{"formula": "MgSc2O4", "sg": "Fd-3m", "case": "(100) surface", "xc": "r²SCAN+U+rVV10", "remark": "may be polar", "surface energy [J m-2]": 2.1}
{"formula": "Ti12Sn3O30(NO2)", "sg": "C2", "case": "(001) surface", "xc": "r2SCAN meta-GGA", "surface energy [J m-2]": 1.1}
{"formula": "NaBiO2", "sg": "C2/c", "xc": "HSE06 hybrid DFT", "magnetic moment per atom [μB/atom]": 0.0}
{"formula": "C3 Pb4 Sc10", "sg": "I4/mmm, no. 139", "xc": "r2SCAN meta-GGA", "bulk modulus K [GPa]": 91}
{"formula": "Mn1 Sb1 Se4", "sg": "C2/m, no. 12", "xc": "r²SCAN+rVV10", "formation enthalpy [eV atom⁻¹]": -0.4}
{"formula": "Ga7Ti8RuF48", "sg": "P-1", "xc": "r²SCAN+U", "remark": "the magnetic order is undecided", "maximum local magnetic moment [μ_B]": 0.72, "magnetic polarization J [T]": 0.10}
{"formula": "Fe1 Na1 Nd1 O6 W1", "sg": "P2₁, no. 4", "xc": "HSE06 hybrid DFT", "formation enthalpy [eV atom⁻¹]": -2.4}
{"formula": "Cu8Mg16PdIn7Se32", "sg": "P1", "xc": "r²SCAN+rVV10", "maximum local magnetic moment [μ_B]": 0.77, "magnetic polarization J [T]": 0.00, "Fermi-level spin polarization magnitude [%]": 0.00, "min(E_non-FM) − E_FM [meV per magnetic atom]": -13}
{"formula": "Ba1 Sb1 Te3", "sg": "P2₁2₁2₁, no. 19", "xc": "r²SCAN+rVV10", "bulk modulus K [GPa]": 28}
{"formula": "Al2 Zn1 Zr1", "sg": "P4/mmm, no. 123", "xc": "r²SCAN+rVV10", "ρ_calc [g cm⁻³]": 5.27, "energy above the convex hull of competing phases [meV/atom]": -14, "cohesive energy of the solid [eV atom⁻¹]": 4.30, "density of states at the Fermi level [per eV per atom]": 0.23}
{"formula": "h-BN", "case": "Mn dopant on a B site", "xc": "the study of a defect (r²SCAN+rVV10, along one configuration coordinate)", "full width at half height of the defect luminescence band at 300 K [eV]": 0.60, "Huang–Rhys parameter S of the defect center": 3.8}
{"formula": "Pd1 Sb3 Zr2", "sg": "P-4m2, no. 115", "xc": "r2SCAN meta-GGA", "V/N [Å3/atom]": 23}